Simulation summary

At the r2SCAN+rVV10 level, Ba2Cd2As3 (C2/m) shows a per-atom electron population of the occupied Ba(5p) states of 6.0, an occupied Ba 5p band centre relative to the VBM of -13.56 eV, a per-atom electron population of the occupied Cd(4d) states of 10, an occupied Cd 4d band centre relative to the VBM of -8.98 eV, a per-atom electron population of the occupied As(4s) states of 1.8 and an occupied As 4s band centre relative to the VBM of -10.38 eV.

According to r2SCAN with spin–orbit coupling, C11H8AuCl2N (Cc) has a valence-band spin splitting of 5 meV, an energy separation of the spin-split conduction bands of 0.00 meV and a conduction-band spin-splitting coefficient α of 0.08 eV Å.

According to r2SCAN, Ba2Cd3In (Cm) has a first-neighbor distance r(Cd–Cd) of 3.00 Å, a NN Cd–In separation of 3.00 Å and a NN Ba–Cd separation of 3.54 Å.

At the r2SCAN level, Ba6Ag2AuO (P21/c) shows a ρλ along the worst axis of 60.6 ×10⁻¹⁶ Ω m².

At the r2SCAN level, Th2Co (C2/m) shows a DOS at E_F with SOC of 0.88 per eV per atom.

According to r2SCAN, MgPd2Al9 (I4_1/amd) has a mean atoms-in-molecules (AIM) basin volume for Mg of 8.8 Å³, a mean atoms-in-molecules (AIM) basin volume for Pd of 30.6 Å³ and a mean atoms-in-molecules (AIM) basin volume for Al of 14.6 Å³.

According to r2SCAN, NiGe4 (I4/mmm) has a mean atoms-in-molecules (AIM) basin volume for Ni of 12.2 Å³ and a mean atoms-in-molecules (AIM) basin volume for Ge of 18.3 Å³.

At the r2SCAN level, Y4Ag3Al (P4/mmm) shows a CIE 1976 lightness of 76, an a* of 0.00, a b* (CIELAB color) of 10 and a C* of 10.

At the r2SCAN level, Ru3Ir5 (I-4m2) shows an ε″ (interband, 3 eV) of 21 and an ε″ (interband, 5 eV) of 5.7.

At the HSE06 level, CdCrF6 (R-3) shows a maximum absolute site-projected moment within Cr spheres of 1.64 Bohr magnetons.

At the r2SCAN level, Ti4Nb3Sn (P4/mmm) shows an ε″ (interband, 3 eV) of 16 and an ε″ (interband, 5 eV) of 11.

According to r2SCAN+rVV10, C14H22CoN4O12 (P-1) has a calculated minimum direct band gap of 2.05 eV.